First-principles data

Compound, Space group, Method, Result
YCuZn11, C2/m, r²SCAN, resistivity times mean free path along worst axis 16.7 ×10⁻¹⁶ Ω m²
Zn₃PtY₃Ge₂, "P-62m, no. 189", r²SCAN, mean Bader basin volume (Y) 15.7 Å³; mean Bader basin volume (Pt) 26.4 Å³; mean Bader basin volume (Zn) 16.3 Å³; mean Bader basin volume (Ge) 27.1 Å³
C4H4BrKN2O3, P21/c, r2SCAN+rVV10, elastic constant (C11) 46.6 GPa; elastic constant (C12) 14.9 GPa; elastic constant (C13) 15.0 GPa; elastic constant (C22) 24.2 GPa; elastic constant (C23) 13.0 GPa; elastic constant (C33) 39.7 GPa
Nb₂CuS₄, "P3m1, no. 156", r2SCAN+rVV10, unscreened plasma energy of free electrons 2.41 eV; least unscreened plasma energy over polarisations 0.43 eV; lowest plasmon 0.82 eV; width of clear window above plasmon 0.84 eV; sunlight absorbed by an opaque piece 65 %; daylight through a 10 nm film 41 %